Computed values

Compound	Space group	System	Theory	Result
Mo2GaC	C2/m, #12	-	OFR2	density of electronic states g(E) within roughly 0.2 eV on either side of the Fermi level 0.908 states/eV per atom; average Fermi velocity 3.431 10⁵ m/s
Ag2ZnPbTe4	I-42m, #121	at p = 3 GPa	r²SCAN+D3(BJ)	density of electronic states g(E) within roughly 0.2 eV on either side of the Fermi level 0.249 states/eV per atom